[r²SCAN] Fe3NiP4 (space group Pm): modulus of rigidity (G) = 124 GPa, Young's modulus = 297 GPa